At the ωB97M-V//r²SCAN+rVV10 level, the reaction Hf* + 4 Cl* + 2 Hacac(g) → Hf vacancy + HfCl2(acac)2(g) + 2 HCl(g) at a top Hf atom (originally bonded to 4 O and 3 Cl) on chlorinated (-111)-oriented slab of monoclinic HfO₂ with 9.2 × 10¹⁴ chlorine atoms per cm² (1.31 nm^2 surface supercell) (remark: r2SCAN+rVV10 missed its lab check on which materials etch; includes the strain of a crowded layer; may include a rearrangement of the surface) shows an overall reaction energy per atom removed of 0.59 eV. According to rev-vdW-DF2, Rh(100) with one top-layer Rh atom replaced by P (remark: this method missed its lab check on pure metals) has a substitution energy of P for Rh (P referenced to gas-phase PH₃ minus 3/2 H₂, Rh to solid Rh) of -1.88 eV and an energy of the impurity at this site relative to the same kind of site 3.7 Å deep (negative means more stable here) of -1.51 eV. At the RPBE-D3//r²SCAN+rVV10 level, GeH4 adsorbed on AlN(0001), with NH2 on three in four of the top Al atoms and NH3 on the rest (coverage 1.00 per nm², intact) (remark: not checked against measurements; the slab has an unscreened polarization field) shows a ΔE_ads (negative means binding) of -0.23 eV. According to DFT-HSE06, a Cu atom occupying a Ge lattice site in ordered Ge₀.₂₅Si₀.₇₅ [P-4m2] (atomically ordered alloy) has a d_min(Cu–Si), q = 0 of 2.31 Å, a magnitude of the Cu displacement from its lattice site for defect charge 0 of 0.01 Å, a d_min(Cu–Si), q = -1 of 2.27 Å, a magnitude of the Cu displacement from its lattice site for defect charge -1 of 0.08 Å, a d_min(Cu–Si), q = -2 of 2.26 Å and a magnitude of the Cu displacement from its lattice site for defect charge -2 of 0.04 Å. According to DFT-r2SCAN, an In atom (bonded to 6 O; 3.35 Å from the defect) at an O vacancy (charge +2; the missing O was bonded to 1 In, 1 Ga and 2 Zn; nearest metals Zn at 2.0 Å, Zn at 2.3 Å, In at 2.6 Å, Ga at 2.9 Å and Ga at 3.2 Å) in amorphous InGaZnO_x (In/Ga/Zn molar ratio 5/1/3) (remark: such values missed their lab check, which had only other elements; a learned potential made the glass; includes a lasting rearrangement of the glass) has a ¹¹⁵In nuclear quadrupole coupling constant (C_Q) of -209 MHz and a quadrupolar asymmetry parameter ηQ of 0.70. At the DFT-r2SCAN level, Hf impurity in Mo (molybdenum) [Im-3m] (remark: this method missed its lab check on differences between solutes) shows an activation energy for vacancy-mediated diffusion at equilibrium, referenced to the most stable site of 4.44 eV. At the DFT-HSE06 level, Pt at an interstitial site in 4H-silicon carbide [P6₃mc] (spin-polarized, total moment 1 μB at charge state -1 and 0 μB at charge state -2) (remark: such energies were too low in their lab check) shows a vertical photoionization energy for electron emission from charge state -2 of 0.67 eV and a classical (Franck-Condon) emission energy for radiative hole capture at charge -2 of 2.47 eV. According to rev-vdW-DF2, C₂H₂ on Al/Ni-terminated NiAl(110) has a d_min(C–Al), adsorbate C to surface Al of 2.02 Å, a d_min(C–Ni), adsorbate C to surface Ni of 2.10 Å, a C–H bond length in the adsorbate of 1.10 Å and a carbon–carbon bond length in the adsorbate of 1.40 Å. According to LAK on r²SCAN geometries, a Ga atom (bonded to 4 O at 1.81 to 1.90 Å) (the higher in coupling of 2 such) in InGaZnO₄ in a low-density amorphous state at 4.75 g/cm³ (sample 8, generated by quenching, no defect introduced) (remark: such values missed their lab check; a learned potential made the glass) has a ⁷¹Ga quadrupolar coupling constant C_Q of 26.0 MHz. According to transition-state theory on RPBE//r²SCAN+rVV10, the reaction GeH3* + H* → GeH2* + H2(g) (elimination from an adsorbed fragment; the group's H leaves with the other site's H) at neighbouring atoms of two dimers in one row (Ge-GeH3 and Ge-H) on otherwise H-covered Si(001)-2×1 (2.36 nm² cell) (remark: not checked against measurements) has a lg(k/s⁻¹) at 400 °C of -0.2, a lg(k/s⁻¹) at 600 °C of 3.3, a lg(k/s⁻¹) at 800 °C of 5.4 and a lg(k/s⁻¹) at 1000 °C of 6.9. According to DFT-PBEsol, diffusion of Ni through the fcc Al lattice (remark: the same calculation in r2SCAN missed its lab check) has a migration barrier of the Ni_Al–V_Al complex of 0.89 eV and a migration barrier of the Ni interstitial or interstitialcy of 1.00 eV. According to ωB97M-V//ωB97X-D3(BJ), the RuBr(CO)₂⁺ + CO + 2e⁻ channel in electron ionization of gas-phase RuBr(CO)₃ (remark: not checked against measurements) has a thermochemical reaction threshold ΔE(0 K) of 9.80 eV.